{"formula": "Pt2Ge2TeS", "sg": "P21", "xc": "PBEsol0", "calculated VBM–CBM gap [eV]": 1.32}
{"formula": "orthorhombic GaRe5", "sg": "Cmmm", "xc": "WC", "DOS near E_F (about ±0.2 eV) [states/eV per atom]": 0.954}
{"formula": "Bi3AsSe6", "sg": "R3m", "case": "-1% biaxial strain in the (0001) plane", "xc": "SevenNet-0+D3(BJ) (machine-learned potential)", "strain energy [meV/atom]": 1.132, "mean in-plane stress σ_∥ (positive = tensile) [GPa]": -0.685}
{"formula": "rhombohedral AlGa3P2As2", "sg": "R3m", "case": "ε_biax = +3% in the (11-20) plane, all other strains zero", "xc": "PET-MAD-S 1.6 (machine-learned potential)", "strain energy [meV/atom]": 20.05, "mean in-plane stress σ_∥ (positive = tensile) [GPa]": 4.677}
{"formula": "monoclinic CdCu2SiS2Se2", "sg": "C2", "xc": "HSE06 hybrid DFT", "calculated VBM–CBM gap [eV]": 1.89}
{"formula": "NaAlSe2", "sg": "I-42d", "xc": "PET-OMAD-S (machine-learned potential)", "C44 [GPa]": 17.29, "Poisson's ratio (Voigt–Reuss–Hill average)": 0.331, "speed of sound (longitudinal, polycrystalline) [km/s]": 3.620, "isotropic aggregate V_S [km/s]": 1.821, "Debye temperature from elastic constants [K]": 205.7}
{"formula": "trigonal Ga2Al2SrBaO8", "sg": "P-3", "xc": "GGA-PBEsol", "ε(0)": 21.3}
{"formula": "cubic Sr3PBr3", "sg": "Pm-3m", "xc": "GGA-PBEsol", "cell volume per atom [Å³ per atom]": 32.9}